compound, case, functional, remark, NQCC C_Q for ¹⁷O [MHz]
a-InGaZnO4 obtained at a quenching rate of 3 K ps⁻¹, "O atom (bonded to 2 In and 1 Ga; 3.40 Å from the defect) at an O vacancy holding one H (charge -1; as H on metal; the missing O was bonded to 2 Ga and 1 Zn; nearest metals Ga at 1.6 Å, Zn at 1.7 Å, Ga at 2.1 Å, Ga at 3.1 Å and Zn at 3.5 Å)", HSE06 on r²SCAN geometries, "such values missed their lab check; a learned potential made the glass; it may ionize in a larger cell; metals trap two of the electrons, and in HSE06 such forms are almost never as stable as charge +1", 5.87